[r²SCAN+rVV10] β-Si3N4(0001) surface with 6.0 NH2 and 6.0 NH groups per nm², etch step (*N)2(*NH)Si(NH2) + HBr(g) → (*N)2(*NH)SiBr + NH3(g) (HBr replacing NH2), 1.50 nm² cell (remark: the saddle covers only a later part of the step): zero-point correction to the activation barrier (from the adsorbed state) = -0.01 eV
[DFT (PBEsol)] hydroxylated α-quartz SiO2(10-10) with 7.6 vicinal Si–OH per nm², band of the O-H stretch of hydrogen-bonded OH bonded to Hf and Si (the lower in wavenumber of 2 such; one mode per cell) at the reacting site after the step O-H* + HfCl4 → O-HfCl3* + HCl, 1.3 nm² cell (remark: such values missed their lab check in r2SCAN+rVV10; the product may have lower forms): harmonic wavenumber = 3049 cm-1
[r²SCAN+rVV10] fluorinated rutile SnO2(110), with 9.3 F per nm², reaction Sn(C2H5)* + F* + C2H6(g) → Sn(C2H5)2* + HF(g) at a top Sn atom (originally bonded to 5 O and 1 F), 1.29 nm² cell (remark: not checked against measurements; a state may be metastable; sensitive to the slab's thickness): reaction energy of the ligand's uptake = 3.46 eV
[PBE0-D3(BJ)//ωB97X-D3(BJ)] gas-phase dissociative ionization e⁻ + WHEt5 → WHEt4 + C2H5⁺ + 2 e⁻ (remark: not checked against measurements): thermochemical threshold energy at 0 K = 9.62 eV
[LAK on r²SCAN geometries] amorphous phase of In-Ga-Zn-O with 1:2:1 cation stoichiometry, O atom (bonded to 1 In, 1 Ga and 2 Zn; to 1 In, 1 Ga and 1 Zn without the defect; 3.64 Å from the defect) at an O vacancy (charge 0; the missing O was bonded to 2 In, 1 Ga and 1 Zn; nearest metals Zn at 1.7 Å, In at 2.1 Å, In at 2.1 Å, Ga at 2.5 Å and In at 3.3 Å) (remark: such values missed their lab check; a learned potential made the glass): quadrupole coupling C_Q of ¹⁷O = 1.82 MHz
[LAK on r²SCAN geometries] amorphous phase of In-Ga-Zn-O with 1:3:6 cation stoichiometry, Ga atom (bonded to 4 O; 3.27 Å from the defect) at an O vacancy holding one H (charge +1; as H on metal; the missing O was bonded to 1 Ga and 3 Zn; nearest metals Zn at 1.6 Å, Ga at 2.3 Å, Zn at 2.5 Å, Ga at 3.0 Å and Zn at 3.2 Å) (remark: such values missed their lab check; a learned potential made the glass): quadrupole coupling C_Q of ⁷¹Ga = 10.2 MHz
[rev-vdW-DF2] the reaction Al(C2H5)2(hfac)* → Al(C2H5)(hfac)* + C2H5* on Al/Cu-terminated η2-CuAl(001) (axes b < c < a), hfac: hexafluoroacetylacetonate: Al-C distance in the transition state (breaking bond) = 2.15 Å, magnitude of the transition state's imaginary frequency (rigid slab) = 18 cm-1, net Bader charge on the adsorbate in the transition state = -1.73 e, zero-point correction to the forward barrier = -0.01 eV
[r²SCAN ΔSCF on r²SCAN+rVV10 geometries] a-HfO2 (6.7 F/nm²), O atom (bonded to C) of intact adsorbed CO2, coverage 0.84 per nm² (remark: its lab check passed, but had no case like this; one small patch, and a learned potential made the glass; the surface is metastable, as it has a lower form; a bond of the surface opens): initial-state part of the O 1s shift (relative to the substrate's own line) = 3.36 eV